Task: estimate the LAK on r2SCAN geometries result for an In atom (with a share of the trapped electrons; neighbours O at 2.10, 2.20 and 2.21 Å; nearest metal In at 2.86 Å; 1.7 Å from the defect) at an O vacancy holding one H (charge -1; as H on metal; the missing O was bonded to 1 In, 1 Ga and 2 Zn; nearest metals In at 1.7 Å, In at 2.1 Å, Zn at 2.2 Å, Ga at 2.7 Å and Zn at 3.2 Å) in a-InGaZnO (In:Ga:Zn = 1:1:2) (remark: such values missed their lab check, which had only other elements; a learned potential made the glass; metals trap two of the electrons, and in HSE06 such forms are almost never as stable as charge +1; includes a lasting rearrangement of the glass).
Answer: ¹¹⁵In quadrupolar coupling constant C_Q -258 MHz and electric field gradient asymmetry parameter 0.46

Task: estimate the HSE06 on r2SCAN geometries result for an In atom (bonded to 6 O at 2.07 to 2.54 Å) in a-InGaZnO (In:Ga:Zn = 5:1:3) (defect-free quenched configuration #4) (remark: such values missed their lab check, which had only other elements; a learned potential made the glass; the sign means little, as η is near 1).
Answer: ¹¹⁵In quadrupolar coupling constant C_Q 223 MHz

Q: What does HSE06 on r2SCAN geometries give for an In atom (with a share of the trapped electrons; neighbours O at 2.14, 2.31 and 2.35 Å; nearest metal Zn at 2.77 Å; 2.56 Å from the defect) at interstitial H (charge -1; as a hydroxyl; nearest metals Ga at 2.4 Å, In at 2.6 Å, Ga at 2.7 Å, Ga at 2.9 Å and Zn at 3.1 Å) in amorphous InGaZnO4 (cooled at 3 K/ps) (remark: such values missed their lab check, which had only other elements; a learned potential made the glass; metals trap two of the electrons, and in HSE06 such forms are almost never as stable as charge +1)?
A: The ¹¹⁵In quadrupolar coupling constant C_Q is -302 MHz and the electric field gradient asymmetry parameter is 0.65.

Q: What does DFT-r2SCAN give for an In atom (bonded to 6 O at 2.08 to 2.53 Å) in amorphous In-Ga mixed oxide with a molar In-to-Ga ratio of 3:1 (defect-free quenched configuration #1) (remark: such values missed their lab check, which had only other elements; a learned potential made the glass)?
A: The ¹¹⁵In quadrupolar coupling constant C_Q is 271 MHz and the electric field gradient asymmetry parameter is 0.41.